First-principles data

MgPo (F-43m), temperature: 300
functional: Boltzmann equation in r²SCAN
mean lattice thermal conductivity at 300 K by the Boltzmann equation in r2SCAN: 10.44 W/(m K)
lattice thermal conductivity in its worst direction at 300 K by the Boltzmann equation in r2SCAN: 10.44 W/(m K)
ratio of the best direction's lattice thermal conductivity to the worst's at 300 K by the Boltzmann equation in r2SCAN: 1.00
mean width of the phonons, as a share of their frequency, at 300 K by the Boltzmann equation in r2SCAN: 1.7 %
share of the lattice thermal conductivity that is tunnelling between modes at 300 K by the Boltzmann equation in r2SCAN: 1 %